{"compound": "gas-phase dissociation AlMe2(OCH2CF3)⁻ → AlMe2⁻ + OCH2CF3", "method": "ωB97M-V//ωB97X-D3(BJ)", "remark": "not checked against measurements", "dissociation energy at 0 K [eV]": 4.42}
{"compound": "GeO₂ in non-crystalline form", "system": "reaction Ge-O + H2 → Ge-H + H-O of one molecule with one Ge-O bond, for one 1.77 Å Ge–O bond chosen for its low-energy transition state, attacked Ge coordinated by 4 O, leaving O by 2 Ge, Ge–O–Ge angle 116°", "method": "r²SCAN on r²SCAN+rVV10 geometries", "remark": "the same calculation in r2SCAN+rVV10 missed its lab check on reaction energies; a learned potential made the glass; reducing the cations instead may be far more favourable", "reaction energy (from the free gas and the empty glass, negative if favourable) [eV]": -0.07}
{"compound": "electron-induced fragmentation of gas-phase CaCl into Cl⁺, a neutral calcium atom and 2 outgoing electrons", "method": "CCSD(T)//ωB97X-D3(BJ)", "remark": "not checked against measurements", "thermochemical threshold energy at 0 K [eV]": 16.99}
{"compound": "GaN", "system": "P_N-Hᵢ complex, charge -1, atom: P with 4 Ga at 2.20 to 2.25 Å, part of the defect", "method": "PBEsol ΔSCF on r²SCAN geometries", "remark": "such values missed their lab check, which had only other elements", "core-level P 2p binding-energy shift (relative to P on Ga's site at charge +2) [eV]": -6.15}
{"compound": "gas-phase ion-pair formation e⁻ + HfCl2(NEt2) → HfCl2⁻ + NEt2⁺ (rearranged) + e⁻", "method": "ωB97M-V//ωB97X-D3(BJ)", "remark": "not checked against measurements", "thermochemical threshold energy at 0 K [eV]": 7.76}
{"compound": "bare TiN(100) surface", "system": "reaction RuCp2 → C10H9Ru* + H* (by C-H scission, on the surface's metal atoms; RuCp2 = bis(cyclopentadienyl)ruthenium) at a full inhibitor layer of bis(dimethylamino)dimethylsilane (bound by SiMe2(NMe2)2 → SiC4H12N* + C2H6N*; 1.1 per nm²), supercell area of 1.78 nm²", "method": "rev-vdW-DF2//r²SCAN+rVV10", "remark": "not checked against measurements", "transition-state energy (relative to the separated reactants) [eV]": 1.42, "shift of the transition-state energy by the inhibitor (inhibited less uninhibited surface, each at its best site) [eV]": 0.59, "reaction energy (from the separated reactants to the adsorbed products) [eV]": 0.56}
{"compound": "methylated amorphous SiO₂ with 2.8 Si-CH₃/nm² and 1.4 OH/nm² (model of SiOCH)", "system": "reaction O-H* + HfCl4 → O-HfCl3* + HCl, supercell area of 1.45 nm²", "method": "ωB97M-V//r²SCAN+rVV10", "remark": "r2SCAN+rVV10 missed its lab check on barriers; one patch of a glass that a learned potential made; the slab may have a lower form", "activation barrier (from the adsorbed state) [eV]": 0.88, "transition-state energy (relative to the separated reactants) [eV]": -0.22}
{"compound": "beta-Ga₂O₃", "space_group": "C2/m", "system": "W_Ga defect, charge +2, spin 1/2, on the Ga site with 6 O at a mean 2.00 Å, about Cs symmetry, nucleus: O with 2 Ga at 1.89 to 2.04 Å and 1 W at 1.93 Å, 1.93 Å from the atom with the most spin, mean of 2 alike", "method": "HSE06", "remark": "the sign means little, as η is near 1", "quadrupole coupling eQVzz/h of ¹⁷O [MHz]": 2.42, "field-gradient asymmetry η": 0.90}
{"compound": "the aqueous cleavage of the Si-Si bond of Si(AsH2)(SiH3)(OH)-SiH3 (a cluster model of silicon with arsenic) by HF", "system": "3 further explicit waters, etchant at 1 mol/L, associative path", "method": "ωB97M-V/SMD//B3LYP-D4", "remark": "this method missed its lab check", "Gibbs energy barrier at 25 °C (largest rise from the reactants or any minimum reached first) [kJ/mol]": 94.4, "log10 of the Eyring rate per bond in s⁻¹ (25 °C, 1 mol/L of etchant)": -3.7, "log10 of the second-order Eyring rate constant per bond in L mol⁻¹ s⁻¹ (25 °C, dilute limit)": -3.7}
{"compound": "MoO(OH)I₂ on Mo(110)", "method": "rev-vdW-DF2", "net Bader charge on the adsorbate [e]": -1.99, "work function change on adsorption (one adsorbate per 1.12 nm²) [eV]": -0.80, "highest harmonic wavenumber of the adsorbate [cm-1]": 3599}
{"compound": "amorphous indium gallium zinc oxide with an atomic ratio of In:Ga:Zn = 2:1:1", "system": "hydroxyl's O at interstitial H (charge -1; with two electrons trapped on metals)", "method": "HSE06 on r²SCAN geometries", "remark": "such values missed their lab check; a learned potential made the glass; most sites may ionize in a larger cell; some sites aren't minima in HSE06; most sites include a lasting rearrangement of the glass; most sites are probably less stable than at charge +1", "size of the quadrupole coupling C_Q of ¹⁷O (mean over the 4 sites where it's bonded to 1 In and 1 Ga) [MHz]": 5.56, "size of the quadrupole coupling C_Q of ¹⁷O (mean over the 3 sites where it's bonded to 1 In, 1 Ga and 1 Zn) [MHz]": 5.70, "size of the quadrupole coupling C_Q of ¹⁷O (mean over the 3 sites where it's bonded to 1 In and 2 Zn) [MHz]": 4.08}
{"compound": "gas-phase reaction Hf(CH3O)(MeCp)2(CH3) + B(OH)(OSiH3)2 → Hf(OB(OSiH3)2)(MeCp)2(CH3) + CH3OH", "system": "second reactant: a molecular model of boron's hydroxyl; surface modeled: silica", "method": "ωB97M-V//ωB97X-D3(BJ)", "Eckart tunneling factor at the highest transition state (100 °C)": 1, "Eckart tunneling factor at the highest transition state (200 °C)": 1, "Eckart tunneling factor at the highest transition state (300 °C)": 1, "Eckart tunneling factor at the highest transition state (400 °C)": 1}
{"compound": "BCC W(110) to CsCl-type RuSi(110) contact", "system": "stacking from bottom to top, 11:6 coincidence cell, strain ≤ 2.1%, close-packed rows rotated by 9° from one crystal to the next", "method": "r2SCAN", "remark": "this method missed its lab check; an idealized interface", "work of adhesion (between the lower W and the upper RuSi) [J/m²]": 4.06}
{"compound": "CH₃O* → HCHO* + H* on Al/Sc-terminated Al₃Sc(111)", "method": "rev-vdW-DF2", "remark": "this method missed its lab check", "activation barrier from the adsorbed reactant [eV]": 1.27}
{"compound": "amorphous InGaZnO₄ cooled from the melt at 270 K/ps", "system": "Ga atom (bonded to 4 O; 3.14 Å from the defect) at interstitial H (charge +1; as a hydroxyl; nearest metals Zn at 2.6 Å, Zn at 2.6 Å, Zn at 2.7 Å, In at 2.9 Å and Ga at 3.1 Å)", "method": "r2SCAN", "remark": "not checked against measurements; a learned potential made the glass; without the cell's charged background, about 0.2 eV higher per unit of positive charge; with the core hole its sign may differ", "initial-state Ga 1s binding-energy shift (relative to its element's mean in the defect-free film) [eV]": 0.23, "initial-state Ga 1s binding-energy shift (relative to the same atom without the defect) [eV]": -0.14}
{"compound": "[Zn(C₃H₄N₂)(H₂O)₅]²⁺ in aqueous solution", "system": "octahedral, singlet, ligand bound by 1 ring N, protonated at ring N; ligand, in any protonation state: imidazole", "method": "ωB97M-V/SMD//B3LYP-D4 with 12 explicit outer waters", "total intrinsic atomic orbital charge on the outer waters [e]": 0.49}
{"compound": "the reaction CHCNCH* → CHNC* + CH* on Ru(10-11)", "method": "optB88-vdW//rev-vdW-DF2", "remark": "the same calculation in rev-vdW-DF2 missed its lab check", "activation barrier from the adsorbed reactant [eV]": 0.78}
{"compound": "Co(NO) on the Co/Si-terminated (100) surface of CoSi", "method": "rev-vdW-DF2", "shortest bond from adsorbate Co to surface Si [Å]": 2.18, "shortest bond from adsorbate Co to surface Co [Å]": 2.37, "shortest bond from adsorbate N to surface Co [Å]": 1.80, "Co-N bond length within the adsorbate [Å]": 1.78, "N-O bond length within the adsorbate [Å]": 1.20}
{"compound": "dissociation of AlCl₃(CO)⁺ into AlCl₃ and CO⁺ in the gas phase", "method": "ωB97M-V//ωB97X-D3(BJ)", "remark": "not checked against measurements", "dissociation energy at 0 K [eV]": 3.83}
{"compound": "process MgClBr(g) + e⁻ → MgCl(g) + Br⁺(g) + 2e⁻", "method": "PBE0-D3(BJ)//ωB97X-D3(BJ)", "remark": "not checked against measurements", "thermochemical threshold energy at 0 K [eV]": 15.76}
{"compound": "amorphous HfO2 on amorphous Al2O3", "system": "Al atom (bonded to 3 O at 1.81 to 1.84 Å and 1 Hf at 2.90 Å; 1.6 Å from the defect's centre; 1.2 Å into the amorphous Al2O3 from the interface) at an O vacancy (charge 0; 0.5 Å into the amorphous Al2O3 from the interface) in a stack", "method": "PBEsol ΔSCF on HSE06 geometries", "remark": "atoms' shifts narrowly missed their lab check; one small model of the interface; the frozen core made Al's shifts 12% off in test molecules", "core-level Al 2p binding-energy shift (relative to the same atom without the defect) [eV]": -1.12, "initial-state part of the Al 2p shift (relative to the same atom without the defect) [eV]": -0.58, "final-state (screening) part of the Al 2p shift (relative to the same atom without the defect) [eV]": -0.54}
{"compound": "4H-SiC", "space_group": "P63mc", "system": "N on C's site next to a vacancy of Si, 4H polytype, charge -2, spin 1/2, on the hexagonal site of C and the quasi-cubic site of Si, about C1 symmetry, nucleus: Si with 4 C at 1.83 to 1.90 Å, 1.83 Å from the atom with the most spin, the higher in isotropic coupling's size of 2 such", "method": "DD-PBE0 on HSE06 geometries", "net spin on the atom (in its Voronoi cell) [electrons]": 0.005}
{"compound": "Zn-doped Σ5 (210)[001] symmetric tilt grain boundary in fcc Ir", "system": "1.21 at/nm² of solute", "method": "PBEsol", "remark": "the same calculation in r2SCAN missed its lab check", "segregation energy from its most stable site in bulk Ir (negative if bound) (most stable site) [eV]": -0.44}
{"compound": "the reaction SiCl* + H* → HCl* + Si* on Si-terminated tetragonal MoSi2(112)", "method": "harmonic transition-state theory on optB88-vdW//rev-vdW-DF2", "remark": "the same calculation in rev-vdW-DF2 missed its lab check on barriers; the surface itself rearranges", "log10 of the forward rate constant in s⁻¹ (200 °C, per site at unit coverages)": -2.1, "log10 of the forward rate constant in s⁻¹ (300 °C, per site at unit coverages)": 0.6, "log10 of the forward rate constant in s⁻¹ (400 °C, per site at unit coverages)": 2.6, "log10 of the backward rate constant in s⁻¹ (300 °C, per site at unit coverages)": 9.5}
{"compound": "polar orthorhombic (Pca21) HfO2 with Al on 6.25% of the cation sites and compensating vacancies on 1.56% of the O sites", "system": "(001) film at 0% biaxial strain, one quasi-random Hf30Al2O63 cell, single domain, axis 1 the long one and 3 along the polarization as counted from fluorite", "method": "LDA", "remark": "not checked against measurements", "elastic constant C44 [GPa]": 75, "elastic constant C55 [GPa]": 73, "elastic constant C66 [GPa]": 114}
{"compound": "bare W(110)", "system": "O atom (bonded to Mo, and to 3 W of the surface) of intact adsorbed MoO2Cl2, coverage 0.88 per nm²", "method": "RPBE ΔSCF on r²SCAN+rVV10 geometries", "remark": "not checked against measurements; partly dissociated, with a bond stretched by over 18%; at best metastable, as a reacted form is lower", "core-level O 1s binding-energy shift (relative to O bonded to Mo in gaseous MoO2Cl2, after adding the adsorbate-free surface's work function) [eV]": -2.43}
{"compound": "HfO₂ on Si(001) with an interfacial SiO₂ layer", "system": "Si atom (bonded to 1 P at 2.27 Å and 3 Si at 2.32 to 2.35 Å; bonded to the added P; 2.0 Å into the Si from the Si/SiO2 interface at the channel's upper face) at a Si dangling bond (backed by two Si and one O) with P in place of the Si (charge 0; 0.5 Å into the Si from the Si/SiO2 interface at the channel's upper face) in a stack", "method": "HSE06 ΔSCF", "remark": "atoms' shifts narrowly missed their lab check; one small model of the interface; the frozen core made Si's shifts 12% too large in test molecules", "core-level Si 2p binding-energy shift (relative to the same atom without the defect) [eV]": 0.33}
{"compound": "single adsorbed tungsten atom on bare (0001)-oriented theta-TaN terminated by its tantalum plane", "method": "transition-state theory on rev-vdW-DF2", "remark": "the same calculation in r2SCAN+rVV10 missed its lab check on barriers", "rate per path of hopping in the easiest direction (25 °C) [s⁻¹]": 4.3e+06, "rate per path of hopping in the easiest direction (100 °C) [s⁻¹]": 5.8e+07, "rate per path of hopping in the easiest direction (250 °C) [s⁻¹]": 1.1e+09, "rate per path of hopping in the easiest direction (400 °C) [s⁻¹]": 5.9e+09}
{"compound": "formation of [SiH₂]⁻ together with rearranged [NSi₂H₆]⁺ by electron impact on SiH₂(NSi₂H₆)(g)", "method": "CCSD(T)//ωB97X-D3(BJ)", "remark": "not checked against measurements", "thermochemical threshold energy at 0 K [eV]": 8.43}
{"compound": "the gas-phase reaction SnH3(SH) → SnH2 + H2S", "method": "r²SCAN-D4//PBE0-D3(BJ)", "remark": "not checked against measurements", "reaction enthalpy at 298 K [kJ/mol]": 140.1}
{"compound": "reaction Al(CH2CHCH2)(N(CH3)2)2* → Al(CH2CHCH2)(N(CH3)2)* + N(CH3)2* on Al/Co-terminated CoAl(110)", "method": "r²SCAN+rVV10//rev-vdW-DF2", "remark": "the same calculation in rev-vdW-DF2 missed its lab check; the slab's lower magnetic state isn't used", "energy of the transition state relative to the gas-phase reactant [eV]": -3.33}
{"compound": "bare wurtzite ZnO(10-10)", "system": "reaction ZnCl2* + CO(g) → ZnCl2(CO)* at a top Zn atom (originally bonded to 3 O), 1.34 nm² cell", "method": "r²SCAN+rVV10", "remark": "not checked against measurements; a state may be metastable", "reaction energy of the ligand's uptake [eV]": -0.27}